We ran DFT (PBE) on the (11-20) surface of ClNTi2 (space group P-6m2, No. 187) (4.5 Å slab) and found that its electron affinity is 4.10 eV.

When CuAu-ordered In0.5Ga0.5P is calculated with PET-OMat-S (machine-learned potential), the volume is 23.6 Å³/atom.